Simulation summary

Within HSE06, As replacing Ge in tetragonal BaPdGeSi2 (I4mm) (1 in 5) is found to have an electronic DOS in a window of about ±0.4 eV centered on the Fermi energy of 0.290 states/eV per atom.
Within HISS, HgSn3SbAs (P21/m) is found to have an electronic DOS in a window of about ±0.4 eV centered on the Fermi energy of 0.387 states/eV per atom.
Within PBEsol, eta2-AlCu (remark: doubtful) is found to have an electronic DOS in a window of about ±0.4 eV centered on the Fermi energy of 0.195 states/eV per atom.
Within HISS, Zr replacing Hf in tetragonal SrHfIr2Al (I-4m2) (1 in 5) is found to have an electronic DOS in a window of about ±0.4 eV centered on the Fermi energy of 0.408 states/eV per atom.